Ta3CN2 [P-6m2], Si substituting for C, 25% Si by vdW-DF3-opt2 -> N(E) within ~0.4 eV of E_F 0.330 states/eV per atom
MgK2GeS4 (100) surface [I-42m, tetragonal], 11.4 Å thick film by r²SCAN -> E_surf 0.29 J m⁻²
AlRhFeHf (110) surface [F-43m, cubic], 6.5 Å thick film by HSE -> theoretical energy gap 0.00 eV
Ga3InAg3 (0001) surface [P6_3/mmc, hexagonal], 9.5 Å thick film by r²SCAN -> average nearest-neighbor distance 2.726 Å, film thickness t from the outermost nuclear positions 7.468 Å, minimum atomic pair distance r_min 2.669 Å
Cd5S3Te2 [Cm] by mBJ -> theoretical largest energy gap near the Fermi level 1.642 eV, theoretical HOMO-LUMO energy gap ΔE_HL 1.642 eV [observed: CdS0.6Te0.4 (alloy): optical gap = 1.54 eV (film, direct allowed transition, Tauc plot)]
WMo3O8F8 [Imm2, orthorhombic] by r2SCAN+rVV10 -> excess enthalpy over a mechanical mixture of Cmcm WO2F2 and Cmcm MoO2F2 3.497 meV atom⁻¹
TaP (100) surface [I4_1md, tetragonal], 8.3 Å thick film by HSE -> electron work function 4.88 eV
InAu8 [C2/m, monoclinic] by r²SCAN (remark: without LO-TO splitting) -> highest optical phonon frequency at Γ 133 cm⁻¹
tetragonal InAgS2, Na dopant on an In site (Na_In), sublattice concentration 1/8 by vdW-DF (remark: doubtful: it includes the strain energy of another functional's geometry) -> substitutional energy 0.97 eV
BaAgF6 [C2/m], (010) surface, 7.7 Å film by r2SCAN+D3(BJ) -> electron work function 7.97 eV
wurtzite-stannite ZnCu2SiS4, I dopant on a S site (I_S) (site 2 of 3), sublattice concentration 1/16 by SevenNet-0+D3(BJ) (machine-learned potential) -> substitutional energy 1.14 eV
La2Rh3AlSi4 [P-4m2] by r²SCAN -> N(E) within ~0.4 eV of E_F 0.529 states/eV per atom